compound  space group  case  method  result
tetragonal Ga2S2Te  I4_1md  Ca-on-Ga substitution, x_Ca = 4.17%  r2SCAN  lattice constant a 7.195 Å; lattice constant c 10.26 Å; mean distance from the doped site to its 4 nearest neighbours 2.783 Å; change in volume per atom 1.845 %
monoclinic MgZnSnO4  Cm  -  r2SCAN  lattice constant a 10.53 Å; lattice constant b 6.046 Å; lattice constant c 6.149 Å